First-principles data

[r2SCAN+SOC] A15 Mo3Si in Pm-3n, r2SCAN structure: ballistic-limit conductance per cross-sectional area, current crossing the (001) plane = 0.799 ×10¹⁵ S/m², ballistic-limit conductance per cross-sectional area, current crossing the (110) plane = 0.757 ×10¹⁵ S/m², ballistic-limit conductance per cross-sectional area, current crossing the (111) plane = 0.756 ×10¹⁵ S/m²
[optB88-vdW//rev-vdW-DF2] conversion of Al(C2H5)* + H* to Al* + C2H6* over Al3Ti(110) with Al termination (remark: this method puts whole depositions too far uphill): ΔE_rxn (species adsorbed separately) = -0.07 eV
[RPBE ΔSCF on r2SCAN+rVV10 geometries] bare Mo(110), C atom (bonded to 4 C) of intact adsorbed tBuCOOH, coverage 0.89 per nm² (remark: its lab check passed, but had no case like this): C 1s XPS peak position on a Fermi-referenced binding-energy scale calibrated with one measured line = 285.45 eV
[PW6B95-D3(BJ)//ωB97X-D3(BJ)] gas-phase reaction Ru(C2H5)Cp(CO)2 + SiCl(OSiH3)3 → RuCpCl(CO)2 + Si(OSiH3)3(CH2CH3), second reactant: a molecular model of a chloride; surface modeled: silica (remark: not checked against measurements): enthalpy of the singlet transition state for step 1 of 2 relative to the separated reactants at 298 K = 152.7 kJ/mol
[CCSD(T)//ωB97X-D3(BJ)] the gas-phase dissociative ionization e⁻ + AsH2(OMe) → AsH(OMe) + H⁺ + 2 e⁻ (remark: not checked against measurements): thermodynamic energy threshold E_thr at 0 K = 16.58 eV
[r2SCAN-D4//ωB97X-D3(BJ)] OsF2⁻ + O dissociation channel of electron attachment to an isolated OsOF2 molecule (remark: not checked against measurements): thermodynamic energy threshold E_thr at 0 K = 3.51 eV
[RPBE] cubic Nb (columbium) in Im-3m, No. 229, Ge on a lattice site (remark: the same calculation in PBEsol missed its lab check): triply degenerate eigenvalue of the elastic dipole tensor (> 0 for dilatation of the crystal) = -3.7 eV
[ωB97M-V//ωB97X-D3(BJ)] cleavage of free SiOClBr⁺ into SiOBr and Cl with the charge retained on the Cl fragment (remark: not checked against measurements): dissociation energy at 0 K = 6.80 eV
[r2SCAN] the Rh adatom on Al-terminated CsCl-type RhAl(210), ideal cut, lowest-energy termination (remark: this method missed its lab check on pure metals' adatoms; uses lower magnetic states in which it wasn't relaxed): migration energy along [001] = 1.56 eV, Arrhenius activation energy for diffusion (formation + migration) in direction [001], stoichiometric material at 300 °C = 2.19 eV
[transition-state theory on HSE06-D3(BJ)//r2SCAN+rVV10 with a CCSD(T) cluster correction] α-cristobalite SiO2(101) with a single-silanol density of 4.9 nm⁻², reaction O-H* + SiH3(NMe2) → O-SiH3* + HNMe2 (first ligand exchange), 1.63 nm² cell (remark: r2SCAN+rVV10 missed its lab check on barriers): log10 reaction rate (s⁻¹ per free site, from the gas, 1 Torr, 100 °C) = 3.5, log10 reaction rate (s⁻¹ per free site, from the gas, 1 Torr, 200 °C) = 2.7, log10 reaction rate (s⁻¹ per free site, from the gas, 1 Torr, 300 °C) = 2.3, log10 reaction rate (s⁻¹ per free site, from the gas, 1 Torr, 400 °C) = 1.9, base-10 log of the elementary-step rate constant, in s⁻¹, from the adsorbed initial state at 100 °C = 5.9, base-10 log of the elementary-step rate constant, in s⁻¹, from the adsorbed initial state at 200 °C = 7.0
[harmonic transition-state theory on RPBE//rev-vdW-DF2] elementary step SiI3OCH(CH3)2* + * → CH3CH(CH3)O* + SiI3* on Si-terminated TiSi2(111) in the C54 phase (remark: only an estimate, as no saddle converged; the reactant is unbound in this method, so this means little): log10 k_fwd (s⁻¹) at 200 °C = 1.0, log10 k_fwd (s⁻¹) at 300 °C = 3.1, log10 k_fwd (s⁻¹) at 400 °C = 4.5
[ωB97M-V//ωB97X-D3(BJ)] gas-phase dissociation SiCl2(SMe) → SiCl2 + SMe (remark: not checked against measurements): bond dissociation energy at 0 K = 1.76 eV
[harmonic transition-state theory on rev-vdW-DF2] the reaction Hf(N(CH3)2)2(NH3)* → Hf(N(CH3)2)(NH3)* + N(CH3)2* on Hf/N-terminated HfN(100) (remark: this method missed its lab check on barriers; the program warned about an electronic state; a lower minimum than the products' lies just after the saddle): log10 of the reverse reaction rate per site in s⁻¹ at unit coverages and 300 °C = 8.4
[r2SCAN] amorphous ternary oxide containing indium and gallium in a mole ratio of 1 to 1, In atom (bonded to 6 O and 1 H; to 6 O without the defect; 2.33 Å from the defect) at interstitial H (charge -1; as H on metal; nearest metals In at 1.9 Å, In at 2.3 Å, In at 2.7 Å, In at 3.2 Å and Ga at 3.4 Å) (remark: such values missed their lab check, which had only other elements; a learned potential made the glass; usually not the lowest form at this charge): ¹¹⁵In quadrupole coupling C_Q (eQV_zz/h) = -176 MHz, η_Q = 0.88
[r2SCAN] amorphous InGaZnO4, O atom (bonded to 2 Ga and 1 Zn; to 1 In, 2 Ga and 2 Zn without the defect; 2.36 Å from the defect) at an O vacancy holding one H (charge +1; as H on metal; the missing O was bonded to 1 In and 3 Ga; nearest metals Ga at 2.0 Å, Ga at 2.3 Å, Ga at 2.4 Å, In at 2.5 Å and Ga at 3.7 Å) (remark: not checked against measurements; a learned potential made the glass; without the cell's charged background, about 0.2 eV higher per unit of positive charge; with the core hole its sign may differ): initial-state O 1s core-level binding energy shift relative to the O average in the defect-free film = 0.26 eV, initial-state O 1s core-level binding energy shift relative to the same atom in the defect-free structure = 0.35 eV
[binary-encounter-Bethe (BEB) theory on Hartree-Fock orbitals with an ωB97M-V threshold] gaseous TaEt, name: ethyltantalum (remark: not checked against measurements; Hartree-Fock's electronic state may differ from DFT's): electron-impact total ionization cross section (TICS) at 50 eV = 11.7 Å², electron-impact total ionization cross section (TICS) at 70 eV = 11.8 Å², electron-impact total ionization cross section (TICS) at 100 eV = 11.1 Å², electron-impact total ionization cross section (TICS) at 200 eV = 8.45 Å², electron-impact total ionization cross section (TICS) at 500 eV = 4.84 Å², electron-impact total ionization cross section (TICS) at 1000 eV = 2.90 Å²
[LAK on r2SCAN geometries] Ge (Fd-3m) with Bi on 0.781% of the Ge sites (3.4×10²⁰ cm⁻³), periodic array of neutral dopants, at the undoped r2SCAN lattice, no spin-orbit coupling, conduction band edge taken at L (remark: the same calculation in HSE06 missed its lab check; the sampled k-points may miss some valleys): blue shift of the absorption edge of the undoped host at the same electron concentration in jellium = 0.256 eV, m*_opt (undoped host + jellium, same electron concentration) = 0.158 m0, unscreened plasma energy ħω_p of the undoped host at the same electron density in jellium = 1.73 eV
[r2SCAN+rVV10] lanthanum-doped wurtzite Al0.83Sc0.17N (16.7% of cation sites), stress-free, one quasi-random Al32Sc8La8N48 cell, single domain (remark: not checked against measurements): piezoelectric coefficient e33 = 1.91 C m⁻², piezoelectric coefficient e31 = -0.58 C m⁻², piezoelectric coefficient e15 = -0.57 C m⁻², piezoelectric modulus e31,f of a laterally clamped film = -1.50 C m⁻²
[optB88-vdW//r2SCAN+rVV10] bare TiN(100) slab, reaction Ru(tmm)(CO)3 → Ru(tmm)(CO)2* + CO* (Ru(tmm)(CO)3 = tricarbonyl(trimethylenemethane)ruthenium) at a full inhibitor layer of benzenethiol (bound by PhSH → C6H5S* + ½ H2; 2.8 per nm²), less one molecule per cell,, 1.78 nm² cell (remark: not checked against measurements; a spectator ligand has slipped on or left its metal; an unconfirmed saddle): E_TS − E(separated reactants) = 0.28 eV, shift of the transition-state energy by the inhibitor, inhibited less uninhibited surface, each at its best site = 0.85 eV
[r2SCAN] zinc-blende gallium monoarsenide in F-43m, No. 216, P substituting for As, neutral: radial distance R of the 4 nearest Ga atoms from P = 2.39 Å, spring constant along the P–Ga axis for each of the 4 nearest Ga atoms = 5.7 eV/Å²
[RPBE//rev-vdW-DF2] AlH(Me-amd) on Cu(111), Me-amd: N,N'-dimethylacetamidinate (remark: the same calculation in rev-vdW-DF2 missed its lab check): formation energy (reference phases: Al(s), CH4(g), NH3(g), H2(g)) = 4.21 eV
[LC-ωPBE-D3(BJ)/SMD//B3LYP-D4] the aqueous cleavage of the Si-N bond of Si(NHSiH3)2(NH2)-NHSiH3 (a cluster model of silicon nitride) by HF, 3 further explicit waters, etchant at 1 mol/L, an alternative to the lowest path found, associative path (remark: this method missed its lab check; ωB97M-V's Si-N barriers are far below those from measured etch rates): ΔG‡(25 °C, largest rise from reactants or any earlier minimum) = 68.9 kJ/mol
[r2SCAN on HSE06 geometries] α-aluminum(III) oxide, defect pair of H at an interstitial site and Ge substituting for Al, charge -1, spin 1/2, about C3 symmetry, nucleus: O with 4 Al at 1.84 to 1.99 Å, 5.09 Å from the atom with the most spin, mean of 3 alike (remark: in a test radical the isotropic part was over 25% off the all-electron value): a_iso(¹⁷O) = -3.78 MHz, anisotropic ¹⁷O hyperfine coupling constant b (A∥ = a + 2b) = -0.61 MHz
[r2SCAN] Si DB backed by three Si atoms near the Si(001)/Si2N2O interface, 1.0 Å into the Si from interface 2, total charge +1, reaction: Si-H + H on an anion → bare Si + H2 (remark: one path at one site in one model; the H2 is bound to the site; only H's modes are counted; the same calculation in HSE06 missed its lab check): zero-point energy of the transition state minus that of the reactant state, with hydrogen = -0.135 eV, change in forward barrier height due to zero-point energy, deuterated = -0.096 eV, zero-point energy correction to the reverse barrier for hydrogen = -0.028 eV, zero-point energy correction to the reverse barrier for deuterium = -0.020 eV, ZPE correction to the reaction energy (H) = -0.107 eV, ZPE correction to the reaction energy (D) = -0.076 eV